First-principles data

## Nd₂GeB₂O₈ in Pbcn
DFT-r2SCAN results
electric field gradient (EFG) V_zz at germanium nuclei: -6.08 ×10²¹ V/m²
asymmetry parameter η of the Ge EFG tensor: 0.22
Ge quadrupolar coupling magnitude: 28.8 MHz
highest nuclear quadrupole resonance frequency of germanium: 4.79 MHz
electric field gradient (EFG) V_zz at boron nuclei: -0.63 ×10²¹ V/m²
asymmetry parameter η of the B EFG tensor: 0.34

## Sr₂PdPt₃Sb₄ in P4̄m2
DFT-r2SCAN results
electric field gradient (EFG) V_zz at strontium nuclei: 0.99 ×10²¹ V/m²
asymmetry parameter η of the Sr EFG tensor: 0.58
Sr quadrupolar coupling magnitude: 7.29 MHz
highest nuclear quadrupole resonance frequency of strontium: 1.18 MHz
electric field gradient (EFG) V_zz at palladium nuclei: -0.15 ×10²¹ V/m²
asymmetry parameter η of the Pd EFG tensor: 0.00

## BaIrGa₃ in Pm3̄m
DFT-r2SCAN results
electric field gradient (EFG) V_zz at barium nuclei: 0.00 ×10²¹ V/m²
electric field gradient (EFG) V_zz at iridium nuclei: 0.00 ×10²¹ V/m²
electric field gradient (EFG) V_zz at gallium nuclei: -20.8 ×10²¹ V/m²
asymmetry parameter η of the Ga EFG tensor: 0.00
Ga quadrupolar coupling magnitude: 85.9 MHz
highest nuclear quadrupole resonance frequency of gallium: 43.0 MHz

## ZrMn₄Ge₆ in Fmm2
DFT-r2SCAN results
electric field gradient (EFG) V_zz at zirconium nuclei: 8.19 ×10²¹ V/m²
asymmetry parameter η of the Zr EFG tensor: 0.62
Zr quadrupolar coupling magnitude: 34.9 MHz
highest nuclear quadrupole resonance frequency of zirconium: 9.82 MHz

## YNi4Ge2 in P42/mnm
DFT-r2SCAN results
electric field gradient (EFG) V_zz at yttrium nuclei: -2.01 ×10²¹ V/m²
asymmetry parameter η of the Y EFG tensor: 0.05
electric field gradient (EFG) V_zz at nickel nuclei: -0.84 ×10²¹ V/m²
asymmetry parameter η of the Ni EFG tensor: 0.40
Ni quadrupolar coupling magnitude: 3.31 MHz
highest nuclear quadrupole resonance frequency of nickel: 1.70 MHz

## Mn(VO)₂(PO₄)₂·4H₂O in I4/m
r2SCAN+U results
electric field gradient (EFG) V_zz at manganese nuclei: 3.28 ×10²¹ V/m²
asymmetry parameter η of the Mn EFG tensor: 0.00
Mn quadrupolar coupling magnitude: 26.1 MHz
highest nuclear quadrupole resonance frequency of manganese: 7.84 MHz
electric field gradient (EFG) V_zz at vanadium nuclei: 10.8 ×10²¹ V/m²
asymmetry parameter η of the V EFG tensor: 0.00

## RbUH2Br8 in P-1
r2SCAN+rVV10 results
electric field gradient (EFG) V_zz at rubidium nuclei: -3.52 ×10²¹ V/m²
asymmetry parameter η of the Rb EFG tensor: 0.73
Rb quadrupolar coupling magnitude: 11.4 MHz
highest nuclear quadrupole resonance frequency of rubidium: 6.17 MHz
electric field gradient (EFG) V_zz at hydrogen nuclei: 1.78 ×10²¹ V/m²
asymmetry parameter η of the H EFG tensor: 0.01

## KHgAsSe3 in P21/m
r2SCAN+rVV10 results
electric field gradient (EFG) V_zz at potassium nuclei: -0.81 ×10²¹ V/m²
asymmetry parameter η of the K EFG tensor: 0.04
K quadrupolar coupling magnitude: 1.18 MHz
highest nuclear quadrupole resonance frequency of potassium: 0.589 MHz
electric field gradient (EFG) V_zz at arsenic nuclei: -12.0 ×10²¹ V/m²
asymmetry parameter η of the As EFG tensor: 0.19